Within r²SCAN, Sr5Ca (Amm2) is found to have a shortest Sr–Ca distance of 4.19 angstrom and a shortest Sr–Sr distance of 4.19 angstrom. Within r²SCAN, GeO2 (I41/amd) is found to have an electron DOS effective mass of 0.29 mₑ, a CB effective density of states at 300 K of 4e+18 per cm³, a ΔE to next CB of 3.05 eV, a hole effective mass mp* of 2.8 mₑ, an effective hole mass for density of states calculations of 9.4 mₑ and a VB effective density of states at 300 K of 7.2e+20 per cm³. Within r²SCAN, L12 ZrIr3 (Pm-3m) is found to have a reflectance dip wavelength of 530 nm and a reflectance at the local minimum of the reflection spectrum of 47 %. Within r²SCAN, CsLiNpO3 (Cmcm) is found to have an electron effective mass along c of 2.2 mₑ, a conduction-band effective mass along a of 3.2 mₑ and an electron effective mass along the b axis of 29 mₑ. CrP2O7 (P21/c) was studied in r2SCAN+U, where its effective mass mn* for electrons 15° away from [101] equals 3.2 mₑ, its electron effective mass along the b axis equals 11 mₑ and its effective electron mass m*e (∥ [10−1]) equals 29 mₑ. Within r²SCAN, LaPtAgAl2 (P4/nmm) is found to have a modulus of rigidity (G) of 30.5 GPa, an elastic modulus (E) of 83.2 GPa, a ν of 0.36, a ρ_calc of 8.06 g/cm^3, a bulk modulus of 101 GPa and a universal anisotropic index of 0.90. Within r²SCAN, La3Mg3Ru2 (C2/m) is found to have a worst-axis resistivity scaling figure of merit ρ0 × λ of 26.7 ×10⁻¹⁶ Ω m². BaRhPdSi2 (I-4m2) was studied in r²SCAN, where its average atomic basin volume of barium from Bader analysis equals 26.7 Å³, its average atomic basin volume of rhodium from Bader analysis equals 21.0 Å³, its average atomic basin volume of palladium from Bader analysis equals 20.2 Å³ and its average atomic basin volume of silicon from Bader analysis equals 19.1 Å³. RbHgF5 (C2/m) was studied in r²SCAN, where its average atomic basin volume of rubidium from Bader analysis equals 25.9 Å³, its average atomic basin volume of mercury from Bader analysis equals 14.2 Å³ and its average atomic basin volume of fluorine from Bader analysis equals 16.3 Å³. Am2O2Cl (P-3m1) was studied in r²SCAN, where its unscreened plasma frequency equals 1.03 eV, its RMS Fermi velocity equals 0.79 ×10⁵ m/s, its ρ0λ product equals 41.1 ×10⁻¹⁶ Ω m², its plasma frequency along the direction where it is lowest equals 0.86 eV, its maximum plasma frequency equals 1.11 eV and its figure of merit ρλ along the optimal transport axis equals 39.9 ×10⁻¹⁶ Ω m². GdCrPoO6 (P-31c) was studied in r²SCAN, where its O atomic magnetic moment μ(O) equals 0.00 Bohr magnetons. Zn3InAlO6 (R3m) was studied in r²SCAN, where its compression modulus equals 171 GPa.